DFT results

compound, symmetry, case, theory, remark, result
IrPTe, Pca21, "(010) facet, 18.2 Å slab", rev-vdW-DF2, doubtful: it includes the strain energy of another functional's geometry, surface energy 1.03 J/m²
Ga2Cs2P2O, C2/m, -, GGA-PBEsol, -, bulk modulus 34 GPa
ZnCuPd3, Cmcm, "(001) facet, 6.1 Å slab", r²SCAN, -, density of states within about 0.2 eV of the Fermi level 0.504 states/eV per atom
GaInAg2Se2Te2, C2, "(100) facet, 9.3 Å slab", HSE, -, mean distance to the nearest neighbour 2.542 Å; distance between the film's outermost nuclei 9.914 Å; shortest distance between two atoms 2.407 Å